According to r2SCAN meta-GGA, a neutral osmium-site vacancy in orthorhombic OsNbSi (space group Pnma, no. 62) has a change of the net moment by a vacancy of 0.00 μB.
At the r2SCAN meta-GGA level, a neutral oxygen-site vacancy in α-zinc pyrovanadate shows a change of the net moment by a vacancy of 2 μB.
According to r2SCAN+U, a neutral oxygen-site vacancy in tetragonal Ti2Fe2Sr3BaO12 (space group P4/mmm, no. 123) has a change of the net moment by a vacancy of 1.81 μB.
According to DFT (PBEsol), a neutral oxygen-site vacancy in cubic Nb4Sc4Ba7RbO24 (space group P-43m, no. 215) has a change of the net moment by a vacancy of 0.00 μB.
At the r2SCAN+rVV10 level, a neutral In vacancy in ScInP2 (space group P3m1) shows a change of the net moment by a vacancy of 0.00 μB.
According to r2SCAN meta-GGA, a neutral calcium-site vacancy in rhombohedral Sn2Ca8Te9 (space group R-3m, no. 166) has a change of the net moment by a vacancy of 0.00 μB.
At the r2SCAN meta-GGA level, a neutral nitrogen-site vacancy in cubic antiperovskite Mg3AsN (remark: unsure) shows a change of the net moment by a vacancy of 0.00 μB.
According to r2SCAN meta-GGA, a neutral sulfur-site vacancy in monoclinic GaCdCuS3 (space group Cm, no. 8) has a change of the net moment by a vacancy of 0.00 μB.